Simulation summary

compound & symmetry & case & method & result \\
\hline
molybdenum (Mo) & Im-3m, cubic & Mo-site Cr at an edge dislocation with b ∥ ⟨100⟩, Burgers vector ⟨100⟩, line along ⟨011⟩, glide plane (011), one defect per 8.9 Å of line & DFT-PBEsol & bulk value of the shortest Cr bond length 2.68 Å; Löwdin charge of Cr in the bulk 0.32 e \\
platinum (Pt) & Fm-3m, cubic & chromium replacing platinum at the 60-degree (1/2)⟨110⟩ dislocation, Burgers vector 1/2⟨110⟩, line along ⟨110⟩, glide plane (111), one defect per 8.3 Å of line & DFT-PBEsol & bulk value of the shortest Cr bond length 2.72 Å; Löwdin charge of Cr in the bulk 0.42 e; local magnetic moment of Cr in the bulk host (Hirshfeld partitioning) 2.24 μB \\
silicon carbide (SiC) & P6_3mc, hexagonal & Si-site Cr at an a-type TED, 4H polytype, Burgers vector 1/3⟨11-20⟩, line along [0001], glide plane (1-100), lowest core structure found, one defect per 10.1 Å of line & DFT-r2SCAN & distance between chromium and its closest atom in the bulk, charge 0 1.95 Å; Löwdin atomic charge on Cr in the bulk (q = 0) 1.12 e; Hirshfeld-projected atomic moment of chromium in the bulk for defect charge 0 1.94 μB; relaxation volume in the bulk, charge state 0 3.0 Å3 \\
GaAs & F-43m & Cr on Ga's site at the As core of the perfect 60° dislocation, Burgers vector 1/2⟨110⟩, line along ⟨110⟩, glide plane (111), core structure: glide set, with a 5/7 ring and a single period, one defect per 16.0 Å of line & DFT-r2SCAN & distance between chromium and its closest atom in the bulk, charge -1 2.46 Å; Löwdin atomic charge on Cr in the bulk (q = -1) 0.86 e; Hirshfeld-projected atomic moment of chromium in the bulk for defect charge -1 3.57 μB \\